formula  method  minimum bond length from adsorbed-species carbon to surface cobalt [angstrom]  C-C bond length of the adsorbed species [angstrom]  intramolecular C–H bond length of the adsorbed species [angstrom]
CH3C adsorbed on the Co(0001) surface  rev-vdW-DF2  1.87  1.49  1.10